With mBEEF, we obtain for Ga$_2$PSb (space group P3m1) (+1% uniaxial strain along [1-100], other dimensions held) an average DOS within approximately ±0.2 eV of the Fermi level of 0.027 states/eV per atom.

Calculations on CeIrSi$_3$ (space group I4mm) (on the lattice of LuIrSi3) with PBEsol+U yield an average DOS within approximately ±0.2 eV of the Fermi level of 1.132 states/eV per atom.